{"formula": "Ta(NtBu)(NEt2)3 adsorbed on 4H-SiC(0001), with one H on each top Si atom", "case": "coverage 0.64 per nm², intact", "xc": "r²SCAN+rVV10", "min. nonbonded d(H···H), adsorbate-surface [angstrom]": 2.23}